First-principles data

With r²SCAN+rVV10, we obtain for rhombohedral CuGeAsTe (#160) a modulus of rigidity (G) of 21 GPa and a Young's modulus of 57 GPa. Calculations on Pb2Pt3O8 (R-3m) with r2SCAN yield a modulus of rigidity (G) of 31 GPa and a Young's modulus of 83 GPa.